| Compound | Symmetry | Functional | Result |
|---|---|---|---|
| Ca2Ni4CuGe3 | P-4m2 | r2SCAN | Im ε_inter at ħω = 3 eV 7.4; Im ε_inter at ħω = 5 eV 5.9 |
| YMg2ZnSn2 | Pmc2_1 | r2SCAN | Im ε_inter at ħω = 3 eV 18; Im ε_inter at ħω = 5 eV 5.7 |
| CaAu3 | Pmmn | r2SCAN | Im ε_inter at ħω = 0.5 eV 54; Im ε_inter at ħω = 0.75 eV 33; Im ε_inter at ħω = 1 eV 24; Im ε_inter at ħω = 1.25 eV 24; Im ε_inter at ħω = 1.5 eV 18; Im ε_inter at ħω = 2 eV 15 |
| MoRu2Zn | Fm-3m | r2SCAN | Im ε_inter at ħω = 3 eV 44; Im ε_inter at ħω = 5 eV 11 |
| ZrCuZnSn | Pmmm | r2SCAN | Im ε_inter at ħω = 0.5 eV 19; Im ε_inter at ħω = 0.75 eV 20; Im ε_inter at ħω = 1 eV 21; Im ε_inter at ħω = 1.25 eV 18; Im ε_inter at ħω = 1.5 eV 16; Im ε_inter at ħω = 2 eV 16 |
| Nb2Pd9Pt | P4/mmm | r2SCAN | Im ε_inter at ħω = 0.5 eV 46; Im ε_inter at ħω = 0.75 eV 45; Im ε_inter at ħω = 1 eV 51; Im ε_inter at ħω = 1.25 eV 64; Im ε_inter at ħω = 1.5 eV 52; Im ε_inter at ħω = 2 eV 36 |
| Ca8IrSn2 | C2/m | r2SCAN | Im ε_inter at ħω = 0.5 eV 21; Im ε_inter at ħω = 0.75 eV 19; Im ε_inter at ħω = 1 eV 20; Im ε_inter at ħω = 1.25 eV 18; Im ε_inter at ħω = 1.5 eV 15; Im ε_inter at ħω = 2 eV 16 |
| Y3RhAg2In3 | P-62m | r2SCAN | Im ε_inter at ħω = 0.5 eV 40; Im ε_inter at ħω = 0.75 eV 49; Im ε_inter at ħω = 1 eV 26; Im ε_inter at ħω = 1.25 eV 16; Im ε_inter at ħω = 1.5 eV 13; Im ε_inter at ħω = 2 eV 22 |
| La2Co | C2/m | r2SCAN | Im ε_inter at ħω = 0.5 eV 54; Im ε_inter at ħω = 0.75 eV 51; Im ε_inter at ħω = 1 eV 37; Im ε_inter at ħω = 1.25 eV 31; Im ε_inter at ħω = 1.5 eV 27; Im ε_inter at ħω = 2 eV 24 |
| Ba2Ag12Al5 | R-3m | r2SCAN | Im ε_inter at ħω = 3 eV 7.9; Im ε_inter at ħω = 5 eV 4.1 |
| Mg2SnS | R-3m | r2SCAN | Im ε_inter at ħω = 0.5 eV 0.00; Im ε_inter at ħω = 0.75 eV 0.01; Im ε_inter at ħω = 1 eV 0.24; Im ε_inter at ħω = 1.25 eV 0.63; Im ε_inter at ħω = 1.5 eV 8.2; Im ε_inter at ħω = 2 eV 7.8 |
| CaYPd2 | P4/mmm | r2SCAN | Im ε_inter at ħω = 0.5 eV 24; Im ε_inter at ħω = 0.75 eV 15; Im ε_inter at ħω = 1 eV 25; Im ε_inter at ħω = 1.25 eV 26; Im ε_inter at ħω = 1.5 eV 19; Im ε_inter at ħω = 2 eV 7.0 |
| HfZr3P4 | Pm-3m | r2SCAN | Im ε_inter at ħω = 3 eV 11; Im ε_inter at ħω = 5 eV 9.5 |
| Y3Pd5Si | Imma | r2SCAN | Im ε_inter at ħω = 3 eV 11; Im ε_inter at ħω = 5 eV 6.9 |
| Zr2CuB2 | Cmmm | r2SCAN | Im ε_inter at ħω = 0.5 eV 41; Im ε_inter at ħω = 0.75 eV 25; Im ε_inter at ħω = 1 eV 19; Im ε_inter at ħω = 1.25 eV 18; Im ε_inter at ħω = 1.5 eV 15; Im ε_inter at ħω = 2 eV 12 |
| Sr2Ir2InSi | P4mm | r2SCAN | Im ε_inter at ħω = 3 eV 9.1; Im ε_inter at ħω = 5 eV 4.6 |
| La2IrBr | R-3m | r2SCAN+rVV10 | Im ε_inter at ħω = 3 eV 9.6; Im ε_inter at ħω = 5 eV 8.1 |
| Mg3Zr2NbN6 | C2/m | r2SCAN | Im ε_inter at ħω = 3 eV 9.3; Im ε_inter at ħω = 5 eV 4.3 |
| Sc2ZnSi2 | P4/mbm | r2SCAN | Im ε_inter at ħω = 0.5 eV 53; Im ε_inter at ħω = 0.75 eV 39; Im ε_inter at ħω = 1 eV 32; Im ε_inter at ħω = 1.25 eV 26; Im ε_inter at ħω = 1.5 eV 20; Im ε_inter at ħω = 2 eV 17 |
| La2PdPt6B | R-3m | r2SCAN | Im ε_inter at ħω = 3 eV 12; Im ε_inter at ħω = 5 eV 7.7 |
| Ca2Pd2Ag | C2/c | r2SCAN | Im ε_inter at ħω = 3 eV 7.8; Im ε_inter at ħω = 5 eV 4.7 |
| Hf3Rh5 | Pbam | r2SCAN | Im ε_inter at ħω = 0.5 eV 45; Im ε_inter at ħω = 0.75 eV 47; Im ε_inter at ħω = 1 eV 42; Im ε_inter at ħω = 1.25 eV 34; Im ε_inter at ħω = 1.5 eV 29; Im ε_inter at ħω = 2 eV 25 |
| BaZnIn3 | I4mm | r2SCAN | Im ε_inter at ħω = 0.5 eV 43; Im ε_inter at ħω = 0.75 eV 20; Im ε_inter at ħω = 1 eV 16; Im ε_inter at ħω = 1.25 eV 19; Im ε_inter at ħω = 1.5 eV 30; Im ε_inter at ħω = 2 eV 21 |
| Sc2AuZn2 | Cm | r2SCAN | Im ε_inter at ħω = 0.5 eV 81; Im ε_inter at ħω = 0.75 eV 69; Im ε_inter at ħω = 1 eV 51; Im ε_inter at ħω = 1.25 eV 32; Im ε_inter at ħω = 1.5 eV 24; Im ε_inter at ħω = 2 eV 14 |